Q: What does SevenNet-0 (machine-learned potential) give for LaPtSi2 [Cmcm]?
A: The volume is 19.6 Å³ per atom.